First-principles data

formula & symmetry & system & theory & result \\
\hline
Ta$_2$Ru & No. 69 & - & HISS & density of states within about 0.4 eV of the Fermi level 0.488 states/eV per atom \\
CaMg$_2$AsBi & No. 156 & - & GGA-PBEsol & computed smallest direct gap 0.558 eV \\
Be2Zn3S4Se & I-4m2 & - & r²SCAN & computed band gap 3.33 eV \\
K2NiF4-type Ba$_2$SnO$_4$ & - & +1.5% [100] uniaxial strain & GGA-PBEsol & lowest optical phonon at the zone centre (negative if imaginary) 84.14 cm⁻¹; mean lattice thermal conductivity at 300 K 4.016 W/(m K); lattice thermal conductivity across the c axis at 300 K 4.231 W/(m K); lattice thermal conductivity along the c axis at 300 K 3.587 W/(m K); mean lattice thermal conductivity at 300 K with a single isotope of each element 4.030 W/(m K) \\